Calculated properties

strontium sulfide SrS, (001) surface slab, ~12 Å thick, outermost Sr replaced by Pb by PBE -> ionization potential 4.70 eV
Sr3ZrHfSnO9 (space group Amm2) by PBEsol -> cell volume per atom 13.8 A^3/atom
MnP-type ZrTe (space group Pnma), (1 0 0) face, 11.1 Å thin film by PET-OMat-S (machine-learned potential) -> surface formation energy 1.22 J/m2
tetragonal LaC2 (space group I4/mmm) by AM05 -> DOS within ~0.4 eV of EF 0.339 states/eV per atom